DFT (PBE) gives β-trisilicon tetranitride (P63/m) a unit-cell edge length a of 7.661 Å, a unit cell dimension c of 2.925 Å, a D_calc of 3.134 g/cc, an average nearest-neighbor distance of 1.744 Å, a minimum distance from Si to its nearest neighbors of 1.742 Å and a longest Si bond length in the first coordination shell of 1.748 Å. In experiments on Si3N4 (P63/m), a = 7.595 Å (β) and the density is 3170 kg/m³ (β).
HSE06@PBE predicts that KAg2AsO4 (I-42m) has a calculated VBM–CBM gap of 1.73 eV.
DFT (PBEsol) predicts that Ag12Sn3Sb (Pmm2) (-1.5% axial strain in the [100] direction) has an energy difference ΔE with respect to the unstrained lattice of 1.219 meV atom⁻¹ and a stress along the uniaxial loading direction (positive for tension) of -1.455 GPa.
DFT-LDA predicts that a nanosheet of Bi6SSe4Te4 (remark: doubtful) has a CBM depth below vacuum of 5.22 eV.